According to SCAN+rVV10, C₆H₁₈AlCl₃N₂ in Pnma (+2% uniaxial strain along [100], other dimensions held) has a calculated band gap of 6.39 eV.
At the HSE06 level, the lithium bismuth niobium oxide LiBi₄Nb₃O₁₄ in C2/c (+1.5% shear strain between [001] and [010]) shows a mean distance to the nearest neighbour of 1.975 Å, a shortest distance from Nb to its first shell of neighbours of 1.852 Å and a longest distance from Nb to its first shell of neighbours of 2.219 Å.